DFT results

| Formula | Symmetry | Case | Functional | Remark | Result |
|---|---|---|---|---|---|
| TiV2Mn3 | No. 123 | in the unit cell of TiNb2Mn3 | PBEsol+DMFT | - | largest lasting moment of a d shell in the paramagnet 0.412 μB; largest instantaneous moment of a d shell 2.104 μB; mass enhancement of the quasiparticles 1.470 |
| NbAl | No. 65 | - | PBEsol+DMFT | - | largest lasting moment of a d shell in the paramagnet 0.057 μB; largest instantaneous moment of a d shell 1.720 μB; mass enhancement of the quasiparticles 1.096 |
| NbPd4 | No. 87 | - | PBEsol+DMFT | - | largest lasting moment of a d shell in the paramagnet 0.153 μB; largest instantaneous moment of a d shell 1.752 μB; mass enhancement of the quasiparticles 1.105 |
| NaTlFe2S4 | No. 8 | - | PBEsol+DMFT | not the ground state | largest lasting moment of a d shell in the paramagnet 0.871 μB; largest instantaneous moment of a d shell 2.000 μB; mass enhancement of the quasiparticles 1.909 |
| D022 VPd3 | I4/mmm | +3% shear strain between [100] and [001] | PBEsol+DMFT | - | largest lasting moment of a d shell in the paramagnet 1.075 μB; largest instantaneous moment of a d shell 2.212 μB; mass enhancement of the quasiparticles 1.838 |
| Hf2Mn3Fe | R-3m | -1% uniaxial strain along [0001] | PBEsol+DMFT | - | largest lasting moment of a d shell in the paramagnet 0.811 μB; largest instantaneous moment of a d shell 2.171 μB; mass enhancement of the quasiparticles 1.840 |
| Ta2MoCN2 | No. 40 | - | PBEsol+DMFT | - | largest lasting moment of a d shell in the paramagnet 0.000 μB; largest instantaneous moment of a d shell 1.685 μB; mass enhancement of the quasiparticles 1.058 |
| Ba3FeBi2O9 | No. 164 | at a pressure of 6 GPa | PBEsol+DMFT | - | largest lasting moment of a d shell in the paramagnet 4.407 μB; largest instantaneous moment of a d shell 4.477 μB |
| MgVFe4 | No. 216 | - | PBEsol+DMFT | - | largest lasting moment of a d shell in the paramagnet 1.230 μB; largest instantaneous moment of a d shell 2.180 μB; mass enhancement of the quasiparticles 2.868 |
| ZrCoZn | No. 63 | - | PBEsol+DMFT | - | largest lasting moment of a d shell in the paramagnet 0.078 μB; largest instantaneous moment of a d shell 1.409 μB; mass enhancement of the quasiparticles 1.173 |
| TiZn | No. 65 | - | PBEsol+DMFT | - | largest lasting moment of a d shell in the paramagnet 0.197 μB; largest instantaneous moment of a d shell 1.745 μB; mass enhancement of the quasiparticles 1.255 |
| Mn3Sn | No. 225 | - | PBEsol+DMFT | not the ground state | largest lasting moment of a d shell in the paramagnet 3.688 μB; largest instantaneous moment of a d shell 3.813 μB |